{"formula": "AgIn2", "sg": "No. 225", "xc": "HISS", "minimum optical phonon frequency ω_min at the Γ point (imaginary modes negative) [cm^-1]": 99.92}